r²SCAN gives a substitutional Ti impurity at the Sc site in NiAs-type scandium monotelluride (on 1 of 18 sublattice sites) a substitution energy of 1.09 eV.